Computed values

trigonal Pb₂ZnSe₃ (P3̄m1); SevenNet-l3i5 (machine-learned potential) (remark: without LO-TO splitting); highest zone-center phonon 152 cm-1
monoclinic Cd₂Sb₂O₇ (C2/m); PBEsol; calculated smallest direct gap 1.499 eV
orthorhombic AlIrRuTa (Pmmm); MACE-MPA-0 (machine-learned potential); formation energy -0.65 eV/atom
NbReMo2Se8 (Pmm2), +3% biaxial strain in the (010) plane; r²SCAN+rVV10; calculated band gap 0.00 eV
hexagonal Ir₂B (P6₃/mmc); PBEsol; resistivity at 300 K 11.2 μΩ cm
rhombohedral PbGaS (R3̄m); rev-vdW-DF2; density 6.683 g/cm³; mean distance to the nearest neighbour 2.511 Å; lattice constant a 3.552 Å; lattice constant c 42.17 Å; mean distance from the Pb site to its 4 nearest neighbours 3.375 Å
trigonal LuBaO₆Br (P312), P = 6 GPa; r²SCAN+D3(BJ)-ATM; volume 14.5 Å³/atom
monoclinic Al₃InAsSb₃ (Cm), P = 1 GPa; GW (G₀W₀@HSE06); calculated band gap 1.34 eV